Mo at the fcc Cu Σ9 (221)[1$\bar{1}$0] symmetric tilt GB, substituted for the most compressed Cu atom, one solute atom per 0.77 nm² of grain boundary
functional: DFT-r2SCAN
remark: this method missed its lab check
energy change on moving the solute from a substitutional site in bulk Cu to the segregation site: -0.10 eV